Calculated properties

polar Pca2₁ Hf$_{0.5}$Zr$_{0.5}$O$_2$ containing Ag on 6.25% of cation sites together with compensating O-site vacancies on 4.69% of O sites (fully relaxed, single Hf$_{15}$Zr$_{15}$Ag$_2$O$_{61}$ SQS) was studied in r2SCAN+rVV10, where its average Bader charge of Ag equals 0.64 e, its average Bader charge of Hf equals 2.72 e, its average Bader charge of Zr equals 2.68 e and its average Bader charge of O equals -1.35 e.